MACE-MPA-0 (machine-learned potential) gives Al1 B2 In1 N4 (P3m1) (m/n superlattice, m = 1, n = 1) a shear modulus (Hill average) of 67.36 GPa, a Young's modulus (Hill average) of 181.3 GPa, an elastic constant C11 of 273.1 GPa, an elastic constant C12 of 191.2 GPa, an elastic constant C13 of 100.6 GPa and an elastic constant C33 of 445.0 GPa.

PET-OMAD-S (machine-learned potential) predicts that Ag2 As1 K4 P1 (C2/m) (m/n superlattice, m = 2, n = 2) has a shear modulus (Hill average) of 12.75 GPa, a Young's modulus (Hill average) of 32.03 GPa, a Poisson's ratio (Hill average) of 0.256, a longitudinal speed of sound in a polycrystal of 3.317 km/s, a transverse speed of sound in a polycrystal of 1.899 km/s and an elastic Debye temperature of 206.7 K.

MACE-MPA-0 (machine-learned potential) predicts that Al2 La1 O6 Y1 (R-3) (m/n superlattice, m = 2, n = 2) has a shear modulus (Hill average) of 114.8 GPa, a Young's modulus (Hill average) of 286.3 GPa, a Poisson's ratio (Hill average) of 0.247, a longitudinal speed of sound in a polycrystal of 7.666 km/s, a transverse speed of sound in a polycrystal of 4.445 km/s and an elastic Debye temperature of 664.5 K.

PET-OMat-S (machine-learned potential) gives Cd1 S1 Se1 Sn1 (R-3m) (m/n superlattice, m = 2, n = 2) a shear modulus (Hill average) of 23.12 GPa, a Young's modulus (Hill average) of 61.01 GPa, an elastic constant C11 of 87.92 GPa, an elastic constant C12 of 43.13 GPa, an elastic constant C13 of 39.86 GPa and an elastic constant C33 of 84.87 GPa.

PET-OMat-S (machine-learned potential) gives Ge1 Ru4 Sn1 Zn2 (P4/mmm) (m/n superlattice, m = 1, n = 1) a shear modulus (Hill average) of 72.32 GPa, a Young's modulus (Hill average) of 191.1 GPa, an elastic constant C11 of 268.1 GPa, an elastic constant C12 of 136.8 GPa, an elastic constant C13 of 135.3 GPa and an elastic constant C33 of 252.6 GPa.

MACE-MPA-0 (machine-learned potential) predicts that Co2 Ge1 Ni1 Pd1 Si3 (Pm) (m/n superlattice, m = 1, n = 1) has a shear modulus (Hill average) of 71.66 GPa, a Young's modulus (Hill average) of 188.1 GPa, a highest zone-centre vibration of the computed cell of 373.4 cm⁻¹, a Poisson's ratio (Hill average) of 0.312, a longitudinal speed of sound in a polycrystal of 6.085 km/s and a transverse speed of sound in a polycrystal of 3.178 km/s.

PET-MAD-S 1.6 (machine-learned potential) gives Ag5 Cu1 In2 (Pmm2) a shear modulus (Hill average) of 26.94 GPa, a Young's modulus (Hill average) of 72.88 GPa and a highest zone-centre vibration of the computed cell of 165.9 cm⁻¹.

rigid-ion Morse (force field) gives Ba1 O6 Sn1 Sr1 Zr1 (Pmm2) (m/n superlattice, m = 2, n = 2) a shear modulus (Hill average) of 96.50 GPa, a Young's modulus (Hill average) of 242.6 GPa, a Poisson's ratio (Hill average) of 0.257, a longitudinal speed of sound in a polycrystal of 6.888 km/s, a transverse speed of sound in a polycrystal of 3.938 km/s and an elastic Debye temperature of 538.4 K.

PET-OMat-S (machine-learned potential) gives Fe1 Ni2 (P-6m2) a shear modulus (Hill average) of 77.65 GPa, a Young's modulus (Hill average) of 201.1 GPa, an elastic constant C11 of 275.9 GPa, an elastic constant C12 of 129.5 GPa, an elastic constant C13 of 82.19 GPa and an elastic constant C33 of 332.4 GPa.

Stillinger-Weber (force field) predicts that Cd2ZnHgS2Se2 (R3m) (1 + 1 superlattice) has a shear modulus (Hill average) of 32.82 GPa, a Young's modulus (Hill average) of 83.86 GPa, an elastic constant C11 of 109.9 GPa, an elastic constant C12 of 39.95 GPa, an elastic constant C13 of 37.92 GPa and an elastic constant C33 of 114.9 GPa.

PET-OMat-S (machine-learned potential) gives Ga1 In1 Sb2 (P-4m2) (m/n superlattice, m = 3, n = 3) a shear modulus (Hill average) of 21.73 GPa, a Young's modulus (Hill average) of 55.08 GPa, a Poisson's ratio (Hill average) of 0.268, a Vickers hardness (empirical estimate) of 3.281 GPa, a longitudinal speed of sound in a polycrystal of 3.577 km/s and a transverse speed of sound in a polycrystal of 2.015 km/s.

PET-OMAD-S (machine-learned potential) predicts that Ag4 Al1 Mg1 Sc2 (P4/nmm) (m/n superlattice, m = 2, n = 2) has a shear modulus (Hill average) of 29.93 GPa, a Young's modulus (Hill average) of 80.45 GPa, a Poisson's ratio (Hill average) of 0.344, a longitudinal speed of sound in a polycrystal of 4.340 km/s, a transverse speed of sound in a polycrystal of 2.117 km/s and an elastic Debye temperature of 271.2 K.